## C at the Σ17 (410)[001] symmetric tilt grain boundary in fcc Cu, substituting on the most compressed Cu site, one solute atom per 0.79 nm²
DFT-r2SCAN results
remark: this method missed its lab check
segregation energy from an interstitial site in bulk Cu (negative if bound): -0.22 eV